Calculated properties

1. HgZnSeTe(112̄0) surface (No. 160), 8.6 Å thick film: DFT-r2SCAN ionization energy 5.5 eV
2. W₂MoS₃Se₃ (No. 8), 2D slab, 2 layers thick: HSE06@PBE (remark: doubtful) ionization energy 5.0 eV
3. SrBiS₂F (No. 129), 2D slab, 1 ML: DFT (LDA) ionization energy 5.4 eV
4. hexagonal GaP(101̄0) surface, 13.5 Å thick film: PBE0@PBE ionization energy 6.0 eV; vs experiment: GaP (F-43m): ionisation energy = 6.01 eV
5. W₃Se₅S, 2D slab: HSEsol (remark: doubtful) ionization energy 5.5 eV
6. scheelite-type SrMoO₄(001) surface (No. 88), 6.1 Å thick film: PBE0@PBE ionization energy 8.7 eV
7. ordered PdTe₀.₅Se₁.₅ (No. 4), 2D slab, 1 ML: PBE+rVV10L (remark: doubtful) ionization energy 5.2 eV
8. AlCl3, neutral Al vacancy in a sheet, 32-atom cell: DFT-PBEsol ionization energy 7.4 eV